Mg2Ga5 in I4/mmm by linear response in r2SCAN → electron-phonon coupling constant λ (r2SCAN) 0.36
Ta2V3Si in P63/mmc by linear response in r2SCAN → electron-phonon coupling constant λ (r2SCAN) 0.85
AuThSi in P-6m2, no. 187 by linear response in r2SCAN → electron-phonon coupling constant λ (r2SCAN) 1.17
Pd$_2$NiTe$_2$ in Ibam, no. 72 by linear response in r2SCAN → electron-phonon coupling constant λ (r2SCAN) 0.39
Sn$_4$Pd$_2$Ni in R-3m, no. 166 by linear response in r2SCAN → electron-phonon coupling constant λ (r2SCAN) 0.33
Ga$_4$Au$_7$Y$_3$ in C2/m, no. 12 by linear response in r2SCAN → electron-phonon coupling constant λ (r2SCAN) 0.78
ZrTaSi in Pnma by linear response in r2SCAN → electron-phonon coupling constant λ (r2SCAN) 0.31
CuPdBa$_2$ in R3m, no. 160 by linear response in r2SCAN → electron-phonon coupling constant λ (r2SCAN) 0.31